Relaxed structures from a DFT study of these cases:
- bulk wurtzite AlN; stress-free
- bulk fcc Al; stress-free
- a shorted capacitor of wurtzite AlN (0001) between Al(111) electrodes; 12 cation planes thick, fcc Al strained to fit the film, abrupt single-domain model

They can include metastable forms, forms that only their symmetry keeps from distorting, and reference structures, such as a clean host or a free molecule. Many lattices were held, and may come from another functional. Learned potentials proposed many of the starting structures, and made any amorphous part.

A periodic stack of film and electrode (129 Al and 84 N atoms), relaxed in r2SCAN+rVV10 with its third lattice vector free:
213
Lattice="-1.5503 8.0558 0 -7.7517 2.6853 0 -1.1251 -1.1534 43.071" pbc="T T T"
Al -4.682 2.789 0.04
Al -1.574 2.809 0.042
Al -3.144 5.49 0.04
N -7.786 2.8 1.862
N -4.692 2.792 1.922
N -1.574 2.797 1.924
N -6.237 5.488 1.882
N -3.137 5.496 1.922
N -7.782 8.172 1.88
N -4.686 8.167 1.879
Al -1.581 1 2.479
Al -6.246 3.696 2.478
Al -3.135 3.696 2.487
Al -7.779 6.386 2.489
Al -4.692 6.384 2.49
Al -1.577 6.388 2.479
Al -6.234 9.057 2.489
N -1.585 1.003 4.376
N -6.241 3.697 4.376
N -3.136 3.694 4.382
N -7.784 6.383 4.382
N -4.689 6.38 4.382
N -1.58 6.382 4.376
N -6.235 9.061 4.382
Al -7.786 2.799 4.97
Al -4.688 2.8 4.964
Al -1.585 2.796 4.963
Al -6.238 5.484 4.971
Al -3.133 5.486 4.964
Al -7.786 8.171 4.973
Al -4.686 8.169 4.973
N -7.787 2.798 6.865
N -4.688 2.799 6.861
N -1.586 2.797 6.861
N -6.238 5.483 6.865
N -3.136 5.485 6.861
N -7.788 8.17 6.866
N -4.687 8.169 6.866
Al -3.136 3.694 7.448
Al -1.585 1.008 7.454
Al -6.237 3.693 7.453
Al -7.789 6.378 7.452
Al -4.687 6.378 7.452
Al -1.587 6.379 7.454
Al -6.237 9.066 7.453
N -1.586 1.01 9.348
N -6.237 3.694 9.348
N -3.137 3.695 9.345
N -7.788 6.38 9.347
N -4.687 6.38 9.347
N -1.586 6.38 9.349
N -6.237 9.066 9.348
Al -7.787 2.8 9.938
Al -4.686 2.8 9.937
Al -1.587 2.8 9.935
Al -6.237 5.485 9.936
Al -3.137 5.485 9.936
Al -7.788 8.17 9.936
Al -4.687 8.17 9.935
N -7.788 2.8 11.832
N -4.687 2.8 11.831
N -1.587 2.8 11.831
N -6.238 5.485 11.831
N -3.138 5.485 11.831
N -7.788 8.17 11.831
N -4.688 8.17 11.831
Al -1.587 1.01 12.42
Al -6.238 3.695 12.42
Al -3.137 3.695 12.419
Al -7.788 6.38 12.419
Al -4.688 6.381 12.42
Al -9.339 9.065 12.42
Al -6.238 9.065 12.419
N -1.587 1.008 14.315
N -6.238 3.694 14.315
N -3.138 3.693 14.314
N -7.789 6.378 14.314
N -4.688 6.379 14.315
N -9.339 9.064 14.315
N -6.239 9.064 14.314
Al -7.789 2.798 14.903
Al -4.688 2.798 14.903
Al -1.587 2.798 14.903
Al -6.238 5.484 14.903
Al -3.138 5.483 14.902
Al -7.789 8.168 14.903
Al -4.688 8.169 14.903
N -7.788 2.798 16.798
N -4.688 2.798 16.798
N -1.587 2.797 16.798
N -6.238 5.483 16.798
N -3.137 5.483 16.797
N -7.788 8.168 16.798
N -4.688 8.168 16.798
Al -4.687 1.007 17.386
Al -1.587 1.007 17.387
Al -6.238 3.693 17.386
Al -3.137 3.693 17.386
Al -7.789 6.378 17.387
Al -4.688 6.378 17.386
Al -9.339 9.063 17.386
N -4.687 1.008 19.281
N -1.587 1.007 19.282
N -6.237 3.692 19.282
N -3.137 3.693 19.281
N -7.788 6.378 19.282
N -4.687 6.378 19.281
N -9.338 9.063 19.281
Al -7.788 2.797 19.869
Al -4.687 2.797 19.87
Al -1.587 2.798 19.869
Al -6.237 5.483 19.87
Al -3.136 5.483 19.87
Al -7.787 8.169 19.87
Al -4.687 8.168 19.87
N -7.788 2.796 21.765
N -4.686 2.797 21.766
N -1.587 2.797 21.765
N -6.236 5.483 21.765
N -3.137 5.482 21.765
N -7.788 8.169 21.766
N -4.687 8.167 21.766
Al -4.686 1.007 22.355
Al -1.586 1.007 22.352
Al -6.238 3.692 22.352
Al -3.137 3.693 22.355
Al -7.788 6.377 22.351
Al -4.686 6.378 22.356
Al -9.339 9.062 22.355
N -1.584 1.006 24.247
N -6.237 3.692 24.246
N -7.787 6.376 24.244
N -4.684 1.007 24.252
N -3.137 3.695 24.254
N -4.683 6.378 24.255
N -9.338 9.059 24.253
Al -7.785 2.795 24.837
Al -4.689 2.799 24.839
Al -1.585 2.796 24.835
Al -6.237 5.482 24.835
Al -3.135 5.482 24.848
Al -7.785 8.163 24.837
Al -4.681 8.17 24.842
N -7.787 2.79 26.733
N -4.697 2.799 26.738
N -1.59 2.798 26.729
N -6.234 5.483 26.729
N -7.781 8.157 26.733
N -4.677 8.175 26.744
N -3.135 5.482 26.766
Al -4.687 1.006 27.341
Al -1.569 1.018 27.369
Al -6.253 3.699 27.362
Al -3.144 3.68 27.36
Al -7.787 6.361 27.363
Al -4.693 6.388 27.358
Al -9.319 9.055 27.363
Al -7.844 4.619 29.861
Al -3.205 5.524 29.919
Al -5.757 6.437 29.944
Al -8.376 7.282 29.937
Al -2.126 0.157 29.991
Al -4.748 1.038 30.027
Al -7.332 1.902 29.966
Al -2.71 2.83 29.977
Al -5.283 3.739 29.978
Al -7.314 6.122 32.236
Al -1.635 1.635 32.291
Al -4.213 2.543 32.332
Al -6.799 3.433 32.316
Al -2.165 4.345 32.305
Al -4.716 5.239 32.289
Al -5.238 7.907 32.31
Al -7.849 8.814 32.312
Al -2.662 7.013 32.371
Al -6.25 4.943 34.588
Al -8.852 5.832 34.567
Al -6.789 7.647 34.596
Al -3.177 1.366 34.71
Al -5.74 2.273 34.745
Al -8.326 3.17 34.707
Al -3.674 4.035 34.723
Al -4.209 6.733 34.717
Al -9.36 8.511 34.736
Al -7.318 6.141 36.742
Al -2.195 0.216 37.015
Al -7.27 1.964 37.025
Al -3.218 5.469 37.027
Al -4.881 0.746 37.107
Al -2.286 2.897 37.055
Al -5.498 4.03 37.098
Al -8.759 7.453 38.649
Al -7.794 4.235 38.653
Al -5.486 6.697 38.669
Al -2.712 7.016 39.124
Al -2.855 0.218 40.603
Al -6.983 2.501 40.603
Al -5.705 4.902 40.551
Al -2.923 4.907 40.597
Al -9.227 5.293 40.555
Al -7.132 8.176 40.552
Al -4.259 2.547 40.677
N -2.715 -0.126 42.48
N -7.344 2.539 42.482
N -8.914 5.237 42.463
N -5.813 5.216 42.458
N -2.719 5.213 42.477
N -7.347 7.914 42.456
N -4.258 2.542 42.609
Al -1.159 -1.039 43.014
Al -7.369 4.336 43.049
Al -8.9 7.026 43.046
Al -5.808 7.006 43.045
